Simulation summary

formula, case, functional, remark, net atomic charge on the attacked As (Bader) [e], Bader effective charge of the departing Se atom [e], net Bader charge on the reacting molecule's O [e], partial charge (Bader) on the transferred H [e]
a-As2Se3, "reaction As-Se + H2O → As-OH + H-Se of one molecule with one As-Se bond, at one 2.52 Å bond picked for a low transition state, with the attacked As bonded to 3 Se, and the leaving Se to 2 As at an angle of 87° to the bond, in the product", r2SCAN+rVV10, a learned potential made the glass, 1.00, -0.18, -1.20, -0.01